DFT results

1. RuCpEt(CO)2 adsorbed on diamond(100)-(2×1), with one H on each dimer atom, coverage 0.99 per nm², intact: r²SCAN+rVV10 minimum non-bonding H···H separation, adsorbate to surface 2.18 Å
2. ZrCp(NMe2)3 adsorbed on TiN(111), with a full layer of NH in the places of the next N, coverage 0.68 per nm², intact: r²SCAN+rVV10 (remark: an idealized termination) minimum non-bonding H···H separation, adsorbate to surface 1.95 Å, largest change in Zr–C bond distance upon adsorption -0.049 Å, largest change in Zr–N bond distance upon adsorption 0.025 Å
3. adsorbed CF3COOH on the Si0.5Ge0.5(100)-2×1 surface with singly H-terminated dimers (one H per dimer atom), coverage 0.82 per nm², intact: r²SCAN+rVV10 (remark: one random arrangement of the alloy; at best metastable, as a reacted form is lower in r2SCAN+rVV10) minimum non-bonding H···H separation, adsorbate to surface 1.69 Å, largest change in C–O bond distance upon adsorption -0.012 Å, largest change in O–H bond distance upon adsorption 0.011 Å, largest change in C–F bond distance upon adsorption -0.008 Å
4. Ta(NtBu)(NEt2)3 adsorbed on Si(111), with one H on each top Si atom, coverage 0.65 per nm², intact: r²SCAN+rVV10 minimum non-bonding H···H separation, adsorbate to surface 2.09 Å, largest change in Ta–N bond distance upon adsorption -0.014 Å
5. acetylacetone (enol) adsorbed on 4H-SiC(0001), with one H on each top Si atom, coverage 1.02 per nm², intact: r²SCAN+rVV10 minimum non-bonding H···H separation, adsorbate to surface 2.40 Å
6. MgCp2 adsorbed on α-cristobalite SiO2(101) with 2.4 OSiMe3 and 2.4 OH per nm², coverage 0.61 per nm², intact: r²SCAN+rVV10 (remark: one of several forms of this termination) minimum non-bonding H···H separation, adsorbate to surface 2.33 Å, largest change in Mg–C bond distance upon adsorption 0.011 Å